At the PBE+rVV10L level, MoVS2Se2 in P-6m2 (-0.75% biaxial strain in the (0001) plane) shows a magnetic moment of 0.11 μB/atom. According to DFT-PBE, VTi2ZrN4 in P2/m (+2% biaxial strain in the (010) plane) has a magnetic moment of 0.11 μB/atom. According to AM05, Se5TaV in I4mm, no. 107 has a magnetic moment of 0.11 μB/atom. According to DFT-PBEsol, AgMn3Ni2P3 in Amm2, no. 38 ((001)-plane biaxial strain: -1.6%) has a magnetic moment of 0.66 μB/atom. According to DFT-HSE06, MoS8V2W in P-6m2, no. 187 has a magnetic moment of 0.17 μB/atom. At the TPSS level, CoNi2Pd3 in Amm2, no. 38 shows a magnetic moment of 0.74 μB/atom. At the PBE+U level, CrCuO6V2 in C2, no. 5 shows a magnetic moment of 0.50 μB/atom. According to DFT-PBEsol, Fe2OS in P-6m2, no. 187 (under 10 GPa pressure) has a magnetic moment of 0.69 μB/atom.